Computed values

At the r2SCAN level, a (010)-oriented surface of GaInNAs in Cm, #8 (3.7 Å thick) shows an electron affinity χ of 3.63 eV.
According to HSE06, a (11-20)-oriented surface of SnCdS₂ in P6₃mc, #186 (4.0 Å thick) has an electron affinity χ of 3.00 eV.